Calculated properties

Task: estimate the TASK result for oxygen interstitial close to the amorphous Al₂O₃/amorphous InGa₃Zn₂O₈ interface (6.9 Å from interface 2 in a-InGa₃Zn₂O₈, bonded to 2 O for q = +2 and to 1 Ga + 2 In for q = -2) (remark: one site in one model; the same calculation in HSE06 missed its lab check).
Answer: transition level above valence band of amorphous InGa3Zn2O8 (+2/+1) 0.15 eV and transition level above valence band of amorphous InGa3Zn2O8 (+1/0) 0.88 eV